DFT results

monoclinic O₂Zr, substitutional La impurity at the Zr site neighboring a substitutional N impurity at the O site, charge +3, spin 1/2, on the O site with 3 Zr at a mean 2.09 Å, about C1 symmetry, nucleus: La with 6 O at 2.21 to 2.43 Å and 1 N at 3.00 Å, part of the defect, 3.0 Å from the atom with the most spin | HSE06 (remark: the isotropic part lacks core polarization) | ¹³⁹La isotropic hyperfine coupling constant: -3.49 MHz | lanthanum-139 axial hyperfine parameter b (with A∥ = a + 2b): 0.42 MHz
hexagonal La2O3 in P-3m1, Cu on La's site, charge +2, spin 1, about C1 symmetry, nucleus: La with 7 O at 2.29 to 2.70 Å, 2.69 Å from the atom with the most spin | HSE06 (remark: a lower, rearranged state exists; the isotropic part lacks core polarization) | ¹³⁹La isotropic hyperfine coupling constant: -6.05 MHz | lanthanum-139 axial hyperfine parameter b (with A∥ = a + 2b): 14.4 MHz
monoclinic HfO₂ in No. 14, substitutional F impurity at the O site neighboring a substitutional La impurity at the Hf site, charge +1, spin 1/2, on the O site with 3 Hf at a mean 2.08 Å, about C1 symmetry, nucleus: La with 6 O at 2.28 to 2.43 Å and 1 F at 2.32 Å, part of the defect, 2.35 Å from the atom with the most spin | DD-PBE0 on HSE06 geometries (remark: the isotropic part lacks core polarization) | ¹³⁹La isotropic hyperfine coupling constant: 120 MHz | lanthanum-139 axial hyperfine parameter b (with A∥ = a + 2b): 41.0 MHz